Calculated properties

[HSE06 on r2SCAN+rVV10 geometries] free-standing (010) slab of nonpolar orthorhombic (Pbcn) Hf0.5Zr0.5O2 with 6 cation layers, indexed using lattice parameters 4.9, 5.7 and 5.2 Å, alternating planes of hafnium and zirconium, uptake of 1 H2O per 26 Å² cell on each face (remark: not checked against measurements; it may have no barrier to the lower form; sensitive to the arrangement of H; only metastable): abs(E_vac(top face) − E_vac(bottom face)) = 0.52 eV
[r2SCAN molecular dynamics] rearranged form of bare monoclinic HfO2(001), then modified (O replaced by 2 Cl: 2.8 per nm²), recoil ejection of HfCl from the surface, kick along the outward normal to the group HfCl as a whole, which has 3 Hf-O and 1 Hf-Cl bonds to the surface and whose Hf lies 2.27 Å below the highest atom, 1.06 nm² cell at 0 K (remark: not checked against measurements): kinetic energy left in the outward centre-of-mass motion of HfCl2O once free of the surface, estimated for a recoil of 12.52 eV = 0.97 eV, kinetic energy left in the outward centre-of-mass motion of HfCl2O once free of the surface, estimated for a recoil of 15.64 eV = 3.50 eV, kinetic energy left in the outward centre-of-mass motion of HfCl2O once free of the surface, estimated for a recoil of 26.07 eV = 11.20 eV
[PBE0-D3(BJ)/SMD//B3LYP-D4 with no outer waters] reaction of [Zr(OH)2(H2O)6]²⁺ with C2H5NO2 in water to give [Zr(C2H4NO2)(OH)(H2O)4]²⁺ and 3 H2O, ligand, in any protonation state: acetohydroxamate (remark: not checked against measurements, and ωB97M-V/SMD's mean absolute error on binding constants is 9.3 log units): log10 equilibrium constant (25 °C) = 13.8
[r2SCAN ΔSCF] reduced-density amorphous InGaZnO4 (ρ = 5.24 g cm⁻³), Ga atom (with a share of the trapped electrons; neighbours O at 1.90, 1.91 and 1.96 Å; nearest metal Zn at 2.47 Å; 1.47 Å from the defect) at an O vacancy holding one H (charge -1; as H on metal; the missing O was bonded to 1 In, 1 Ga and 1 Zn; nearest metals Ga at 1.5 Å, Zn at 1.7 Å, In at 2.3 Å, Zn at 3.0 Å and Zn at 3.3 Å) (remark: not checked against measurements; a learned potential made the glass; it may ionize in a larger cell; metals trap two of the electrons, and in HSE06 such forms are almost never as stable as charge +1; without the cell's charged background, about 0.2 eV higher per unit of positive charge): Ga 2p XPS binding energy shift vs. the mean over Ga atoms in the defect-free film = -0.66 eV
[r2SCAN+rVV10//rev-vdW-DF2] the reaction Al(CH3)3* → Al(CH3)2* + CH3* on Al-terminated RuAl(100) precovered with 1.2 (EtCp) per nm², 1.61 nm² cell (remark: the same calculation in rev-vdW-DF2 missed its lab check on clean surfaces' barriers; the barrier may be too high, as the path starts above the reactants' lowest state; the saddle has no imaginary mode on a rigid slab; the layer rearranges into a higher form than its reference, and a lower one may exist; the search may have missed a lower arrangement of the layer; the clean surface's cell may differ in width): transition-state destabilisation relative to the clean surface, both energies referenced to the gas (positive = less stable) = -0.15 eV
[r²SCAN] S-substituted GaAlAs2 (P-4m2, 6.25% of the As sublattice, dopant concentration 1.4×10²¹ cm⁻³), ordered alloy phase, periodic dopants in the neutral charge state, undoped r2SCAN lattice vectors, spin-orbit effects omitted (remark: not checked against measurements; the sampled k-points may miss some valleys): Fermi level referenced to the CBM in the charged, jellium-compensated undoped cell with as many conduction electrons = 0.548 eV
[RPBE on rescaled rev-vdW-DF2 geometries] inward diffusion of N at the Al-terminated NiAl(100) surface, the most weakly bound atom of an adsorbed layer of 10.6 N atoms/nm² (7 per cell), with the others left on the surface, from its most stable site on the surface to that up to 2.15 Å deep (remark: not checked against measurements): overall electronic energy barrier (w/o ZPVE) = 5.80 eV
[r²SCAN] amorphous indium gallium zinc oxide with an atomic ratio of In:Ga:Zn = 3:1:2, O atom (bonded to 1 Ga and 2 Zn; 2.82 Å from the defect) at an O vacancy with one H 2.8 Å away (charge -1; as H on metal; the missing O was bonded to 2 In, 1 Ga and 1 Zn; the metals nearest to the vacant site are In at 1.5 Å, In at 2.1 Å, Zn at 2.2 Å, Ga at 2.2 Å and Ga at 3.4 Å) (remark: not checked against measurements; a learned potential made the glass; metals trap two of the electrons, and in HSE06 such forms are almost never as stable as charge +1; without the cell's charged background, about 0.2 eV higher per unit of positive charge; with the core hole its sign may differ): initial-state O 1s core-level binding energy shift relative to the O average in the defect-free film = -0.05 eV, initial-state chemical shift of the O 1s XPS binding energy from the same atom's defect-free value = -0.04 eV
[r²SCAN] zinc blende gallium arsenide in F-43m, Rh-for-Ga substitution, total spin moment of 1 μB in the +1 charge state and 2 μB in the 0 charge state (remark: the spin is unsure; such values missed their lab check): lattice relaxation energy in charge state +1, starting from the relaxed structure of charge state 0 = 0.10 eV, SHR in charge state +1, from the geometry of charge state 0 = 7.5, effective phonon energy at charge +1, +1/0 configuration coordinate = 13 meV, lattice relaxation energy in charge state 0, starting from the relaxed structure of charge state +1 = 0.11 eV, SHR in charge state 0, from the geometry of charge state +1 = 7.7, effective phonon energy at charge 0, +1/0 configuration coordinate = 13 meV
[transition-state theory on r2SCAN+rVV10] TiSi2O6 (amorphous), reaction Ti-O + NH3 → Ti-NH2 + H-O of one molecule with one Ti-O bond, at a representative 1.79 Å Ti–O bond, with the attacked Ti coordinated by 4 O, and the leaving O by 1 Si and 1 Ti at 129° to that bond (remark: not checked against measurements; a learned potential made the glass; other bonds change too; the search is unsure in glasses with a metal; includes the molecule's move from another atom, where it may react more easily; the attacked bond doesn't fully break; no tunnelling or back reaction): log10(k/s⁻¹) at 400 °C, with the molecule already next to the bond = -2.6, log10(k/s⁻¹) at 900 °C, with the molecule already next to the bond = 3.9
[r²SCAN] theta-alumina, pair made of a N-for-O substitution and a N-for-O substitution, most favourable atomic arrangement for each defect charge (remark: its two charges lie on unlike sites or axes; not checked against measurements): ε(2+/0) − Ev = 0.67 eV, rate of change with pressure of ET − EV for the (+2/0) level = -9 meV/GPa, pressure dependence of the (+2/0) level depth below EC, d(EC − ET)/dP = 54 meV/GPa
[transition-state theory on RPBE with PBEsol's prefactor] isolated Fe adatom at the A-type step (square microfacet) of Rh(111) (remark: the same calculation in r2SCAN+rVV10 missed its lab check on barriers): hop frequency per pathway for crossing the descending step at 25 °C = 12000 s⁻¹, hop frequency per pathway for crossing the descending step at 100 °C = 580000 s⁻¹, hop frequency per pathway for crossing the descending step at 250 °C = 4.8e+07 s⁻¹, hop frequency per pathway for crossing the descending step at 400 °C = 5.5e+08 s⁻¹
[binary-encounter-Bethe (BEB) theory on Hartree-Fock orbitals with an ωB97M-V threshold] gaseous TeH(OtBu), name: (tert-butoxo)hydridotellurium (remark: not checked against measurements): electron energy at which the ionization cross section peaks = 72 eV
[r²SCAN] amorphous indium gallium zinc oxide with an atomic ratio of In:Ga:Zn = 1:2:1, O atom (bonded to 1 Ga and 2 Zn; to 1 In, 1 Ga and 2 Zn without the defect; 3.24 Å from the defect) at interstitial H (charge -1; as a hydroxyl; nearest metals Ga at 2.4 Å, Zn at 2.6 Å, In at 3.0 Å, Ga at 3.1 Å and Ga at 3.5 Å) (remark: such values missed their lab check; a learned potential made the glass; it may ionize in a larger cell; metals trap two of the electrons, and in HSE06 such forms are almost never as stable as charge +1): electric quadrupole coupling constant C_Q of the O-17 nucleus = 5.71 MHz, ηQ = 0.11
[r2SCAN-D4/SMD//B3LYP-D4 with no outer waters] aqueous conversion of [Sr(C3H2O4)(H2O)7] (square antiprismatic, singlet, ligand bound by 1 carboxyl O) to [Sr(C3H2O4)(H2O)6] (square antiprismatic, singlet, ligand bound by 2 carboxyl O), balanced by liquid water; ligand, in any protonation state: malonate (remark: not checked against measurements): ΔG°(25 °C) = 1.9 kJ mol⁻¹
[ωB97M-V//ωB97X-D3(BJ)] gas-phase dissociation Ge(hmds)(OH)⁺ → Ge(OH) + hmds⁺ (rearranged), hmds: bis(trimethylsilyl)amido (remark: not checked against measurements): fragmentation energy at 0 K = 1.40 eV
[r2SCAN molecular dynamics] β-Si3N4(0001) with 6.0 NH2 and 6.0 NH per nm², after adding 1.3 HF per nm², recoil ejection of H from the surface, kick along the outward normal to the H atom and not to its ligands, which has 1 H-F bond to the surface or its ligands and lies 1.54 Å below the highest atom, 1.50 nm² cell at 0 K (remark: not checked against measurements; it passes close to another atom; a weaker kick sends it skimming sideways, and might free it in the end; from the kinematics of one elastic head-on hit from behind, so not a sputtering threshold): He ion energy at which the maximum energy transfer equals the threshold recoil energy = 10.6 eV, Ne ion energy at which the maximum energy transfer equals the threshold recoil energy = 37.8 eV, Ar ion energy at which the maximum energy transfer equals the threshold recoil energy = 71.3 eV, Kr ion energy at which the maximum energy transfer equals the threshold recoil energy = 146 eV, Xe ion energy at which the maximum energy transfer equals the threshold recoil energy = 226 eV, threshold electron energy for knock-on ejection = 3.14 keV
[transition-state theory on r2SCAN+rVV10] W(110) clean surface, reaction NMe2* + H* → HNMe2 (ligand's removal by adsorbed hydrogen; following HNMe2 → NMe2* + H*), surface cell area 1.13 nm² (remark: not checked against measurements; the products lie above the transition state): log10 of k in 1/s for the activated step at a temperature of 100 °C = -9.5, log10 of k in 1/s for the activated step at a temperature of 200 °C = -4.5, log10 of k in 1/s for the activated step at a temperature of 300 °C = -1.3, log10 of k in 1/s for the activated step at a temperature of 400 °C = 1.0
[r²SCAN] amorphous indium gallium zinc oxide with an atomic ratio of In:Ga:Zn = 3:1:1, Zn atom (bonded to 6 O; to 5 O without the defect; 3.15 Å from the defect) at an O vacancy with one H 3.6 Å away (charge -1; as H on metal; the missing O was bonded to 2 In and 1 Zn; the metals nearest to the vacant site are In at 1.6 Å, In at 2.1 Å, In at 2.2 Å, Zn at 2.6 Å and Zn at 3.1 Å) (remark: not checked against measurements; a learned potential made the glass; it may ionize in a larger cell; metals trap two of the electrons, and in HSE06 such forms are almost never as stable as charge +1; without the cell's charged background, about 0.2 eV higher per unit of positive charge; with the core hole its sign may differ): initial-state Zn 1s core-level binding energy shift relative to the Zn average in the defect-free film = -0.23 eV, initial-state chemical shift of the Zn 1s XPS binding energy from the same atom's defect-free value = -0.02 eV
[rev-vdW-DF2] α-cristobalite SiO2(101) with 4.9 single silanols per nm², band of the Si-O stretch of OH bonded to Si (mixed with the motion of the slab's own bonds; the higher in wavenumber of 2 such; one mode per cell) at the reacting site after the step Ge-O-H* + HfCl4 → Ge-O-HfCl3* + HCl (earlier: GeCl4 binds at O-H and loses Cl as HCl, then H2O replaces the grafted group's Cl with OH, releasing HCl (three times)), 1.6 nm² cell (remark: the product may have lower forms): average length of the stretching bonds = 1.625 Å
[CCSD(T)//ωB97X-D3(BJ)] protolytic elimination of HCl from WOCl4 + HBr to form WOBrCl3 in the gas phase (remark: the same calculation in ωB97M-V missed its lab check on transition metals' reaction enthalpies): ΔH_rxn at 298 K = -2.5 kJ mol⁻¹
[G0W0@ωB97X-D3(BJ)//ωB97X-D3(BJ)] gaseous GeHEt2, name: diethylhydridogermanium (remark: not checked against measurements): ionisation energy of occupied level 1, counted from the highest, degenerate levels grouped = 7.7 eV, ionisation energy of occupied level 2, counted from the highest, degenerate levels grouped = 10.0 eV, ionisation energy of occupied level 3, counted from the highest, degenerate levels grouped = 10.3 eV, ionisation energy of occupied level 4, counted from the highest, degenerate levels grouped = 10.7 eV, ionisation energy of occupied level 5, counted from the highest, degenerate levels grouped = 11.0 eV, ionisation energy of occupied level 6, counted from the highest, degenerate levels grouped = 12.7 eV
[r2SCAN-D4/SMD//B3LYP-D4] aqueous cleavage of the Si-O bond of Si(OH)3-OB(OH)3⁻ (a cluster model of borosilicate glass) by HF2⁻ with NH4⁺, 1 M pre-complexed etchant, +3 explicit H2O, associative route (remark: this method missed its lab check): relative Gibbs energy of the pre-reactive complex (25 °C, separated reactants as zero) = -11.8 kJ mol⁻¹, free energy of the Si–F bond-forming transition state TS1 relative to the isolated reactants at 25 °C = 35.2 kJ mol⁻¹, Gibbs free energy at 25 °C of adduct intermediate Int1 referenced to the infinitely separated reactants = 19.1 kJ mol⁻¹, ΔG of TS2 vs. separated reactants (H transfer, 25 °C) = 31.7 kJ mol⁻¹, second-intermediate free energy referenced to the free reactants (adduct, 25 °C) = 8.9 kJ mol⁻¹, ΔG of the product complex vs. separated reactants (25 °C) = -15.6 kJ mol⁻¹
[RPBE on r2SCAN geometries] O-modified TiN(100) (5.6 O nm⁻² added to the bare surface), recoil ejection of TiO2 from the surface, outward-normal kick to the whole TiO2 group incl. shared ligands, 2 Ti-N and 2 O-Ti bonds to the surface, Ti 1.04 Å below the highest atom, 0.71 nm² cell, 0 K (remark: not checked against measurements): unrelaxed binding energy of TiO2 (cost of removal as a neutral unit, all atoms fixed) = 9.87 eV